DFT results

rVV10 gives AlAsSe3 (C2/m) a ΔEf of -0.4 eV/atom.
r2SCAN+rVV10 gives ReTe2 (P-6m2) a volume of 27 A^3/atom.